DFT results

r2SCAN run on CuOScSe [P4/nmm] finished: Cu 3d orbital occupancy per atom = 9.8, centroid of the occupied Cu 3d PDOS (E_VBM = 0) = -2.24 eV, Sc 3d orbital occupancy per atom = 1.3, centroid of the occupied Sc 3d PDOS (E_VBM = 0) = -4.72 eV, O 2p orbital occupancy per atom = 4.9, centroid of the occupied O 2p PDOS (E_VBM = 0) = -4.87 eV
r2SCAN run on InIrY₄ [F4̄3m] finished: Y 4d orbital occupancy per atom = 2.0, occupied Y 4d band center relative to the Fermi level = -1.66 eV, Ir 5d orbital occupancy per atom = 8.1, occupied Ir 5d band center relative to the Fermi level = -2.74 eV, In 5s orbital occupancy per atom = 1.1, occupied In 5s band center relative to the Fermi level = -5.74 eV
r2SCAN+U+rVV10 run on RbCrVI6 [P312] finished: Rb 4p orbital occupancy per atom = 6.0, centroid of the occupied Rb 4p PDOS (E_VBM = 0) = -10.85 eV, Cr 3d orbital occupancy per atom = 4.7, centroid of the occupied Cr 3d PDOS (E_VBM = 0) = -2.84 eV, V 3d orbital occupancy per atom = 3.7, centroid of the occupied V 3d PDOS (E_VBM = 0) = -0.81 eV
r2SCAN+rVV10 run on Ag₂SnTe₄Tl₂ [Fmm2] finished: Tl 6s orbital occupancy per atom = 1.9, centroid of the occupied Tl 6s PDOS (E_VBM = 0) = -5.08 eV, Tl 6p orbital occupancy per atom = 1.1, Ag 4d orbital occupancy per atom = 9.9, centroid of the occupied Ag 4d PDOS (E_VBM = 0) = -4.12 eV, Sn 5s orbital occupancy per atom = 1.4
r2SCAN run on Ag₃Al₂Sc [P6₃/mmc] finished: Sc 3d orbital occupancy per atom = 2.0, occupied Sc 3d band center relative to the Fermi level = -1.83 eV, Ag 4d orbital occupancy per atom = 9.7, occupied Ag 4d band center relative to the Fermi level = -5.56 eV, Al 3p orbital occupancy per atom = 2.6, occupied Al 3p band center relative to the Fermi level = -3.19 eV
r2SCAN run on F₄HgNa₂ [I4₁/amd] finished: Hg 5d orbital occupancy per atom = 9.9, centroid of the occupied Hg 5d PDOS (E_VBM = 0) = -3.81 eV, F 2p orbital occupancy per atom = 5.8, centroid of the occupied F 2p PDOS (E_VBM = 0) = -2.10 eV
r2SCAN run on Au₆Cu₆Y [Immm] finished: Y 4d orbital occupancy per atom = 2.1, occupied Y 4d band center relative to the Fermi level = -3.55 eV, Cu 3d orbital occupancy per atom = 9.8, occupied Cu 3d band center relative to the Fermi level = -2.73 eV, Au 5d orbital occupancy per atom = 9.7, occupied Au 5d band center relative to the Fermi level = -4.79 eV
r2SCAN+U run on CoLi₈O₆ [P6₃cm] finished: Co 3d orbital occupancy per atom = 6.7, centroid of the occupied Co 3d PDOS (E_VBM = 0) = -5.47 eV, O 2p orbital occupancy per atom = 5.3, centroid of the occupied O 2p PDOS (E_VBM = 0) = -1.78 eV